## monoclinic InS2Tl [C2/c]
derived from a search for surface states (r2SCAN) results
surface-to-bulk band gap ratio (semilocal DFT): 100 %

## trigonal CsCuPd3Se4 [P3m1], (10-12)-oriented surface
r2SCAN+rVV10 results
remark: may be polar
surface energy σ: 0.40 J/m2

## rhombohedral CaMg2N6Zr3 [R3m], (10-17)-oriented surface
DFT-r2SCAN results
remark: may be polar
surface energy σ: 1.63 J/m2

## orthorhombic HfS2SeSn [Pnma]
a learned potential, on slabs that it relaxed and DFT didn't results
area-weighted surface energy of the Wulff shape (MLIP-relaxed slabs, no DFT relaxation): 0.33 J/m2
relative area of the predominant {hkl} family on the equilibrium crystal shape (ECS), from MLIP-optimized slabs without DFT reoptimization: 41 %
flatness of the Wulff construction from slabs optimized with a machine-learned interatomic potential and not with DFT: 1.26
elongation of the Wulff construction from slabs optimized with a machine learning interatomic potential but not with DFT: 2.43
sphericity of the equilibrium crystal shape from slabs relaxed with a machine-learning potential rather than DFT: 0.81

## NaPb12WS14 [R-3], (10-11) surface
r2SCAN+rVV10 results
surface energy σ: 0.47 J/m2

## monoclinic B2LaO10Si2Y [Pc]
DFT-HSE06 results
theoretical lowest direct bandgap: 7.25 eV
density: 4.37 g/cc
E_compound − E_competing phases: 29 meV per atom

## tetragonal Ta2TlZr [P4/nmm]
DFT-r2SCAN results
cell volume per atom: 21.5 Å3/atom

## trigonal CuRu7 [P-3m1]
DFT-r2SCAN results
formation energy from the elements: 0.04 eV/atom

## orthorhombic B2Li3N2 [Immm], (301)-oriented surface
r2SCAN+rVV10 results
electron work function: 2.81 eV

## hexagonal AlN3Ta2 [P63/mmc], (10-10)-oriented surface
DFT-r2SCAN results
surface energy σ: 2.58 J/m2

## monoclinic GeMo7Se39Ta13 [Pm]
DFT-r2SCAN results
cell volume per atom: 22.8 Å3/atom

## hexagonal Ba6BiMg2 [P-62m]
r2SCAN+rVV10 results
theoretical E_gap: 0.00 eV

## T′-phase CuNd2O4
DFT-r2SCAN results
K0: 150 GPa

## hexagonal Bi3La5 [P63/mcm], face: (0 0 1)
r2SCAN+rVV10, with faces that a learned potential relaxed and DFT didn't results
formation energy of a 5 nm nanoparticle from MLIP-relaxed slabs (no DFT relaxation): -0.758 eV/atom

## Sr3Al2Ge3O12 [Ia-3d]
DFT-HSE06 results
cell volume per atom: 11.9 Å3/atom

## orthorhombic CuK2NbSe4 [Fddd]
r2SCAN+rVV10 results
theoretical E_gap: 1.32 eV